Compound  Space group  expt.  Functional  Theoretical lowest direct bandgap [eV]
wurtz-stannite Cu2ZnSiS4  -  smallest direct gap 3.48 eV (wurtz-stannite, single crystal, E parallel to c, extrapolated to 0 K, piezoreflectance)  HSE06+D3  2.82
OsAl2  No. 139  -  revPBE  1.20